DFT results

Q: What does PBEsol give for BaCa₃W₂O₆F₈ [P1] (remark: doubtful)?
A: The electron effective mass m* is 2.90 m_0.

Q: What does r²SCAN+rVV10 give for V(Na)× in Na₂Pd₃O₄ [Immm] (36-atom host supercell, chemical potentials taken from the elemental phases)?
A: The formation energy E_f is 2.57 eV.

Task: estimate the PBEsol result for Cr(Mo) (next to 2 Mo, 4 Nb and 2 Ti) in TiNb₂Mo₅ [I4/mmm] (x_Cr = 5%) (remark: doubtful: the k-mesh, or the interpolation on it, may be too coarse).
Answer: density of states within about 0.4 eV of the Fermi energy 0.783 states/eV per atom

Q: What does HSE06 give for a neutral In interstitial in Hf4InC2As [P-6m2] (32-atom cell, from the pure elements) (remark: doubtful: it includes the strain energy of another functional's geometry)?
A: The formation energy E_f is 2.29 eV.

Task: estimate the PET-MAD-S 1.6+D3(BJ) (machine-learned potential) result for Na4TlI5 [Immm].
Answer: bulk modulus K 19 GPa

Task: estimate the N12 result for the (11-20) surface of LaRuSbO6 [P312] (10.5 Å film).
Answer: ionization potential (IP) 4.77 eV

Q: What does HSE12 give for La₆As₂P₃Se [P-1]?
A: The density of states within about 0.4 eV of the Fermi energy is 0.176 states/eV per atom.

Task: estimate the r2SCAN result for P(As) in Fe₂NiAs [I4/mmm] (1 out of 9).
Answer: unit cell dimension a 3.518 Å, cell length c 7.793 Å, avg. dopant–NN distance (12 neighbors) 2.539 Å and volume change per atom -0.908 %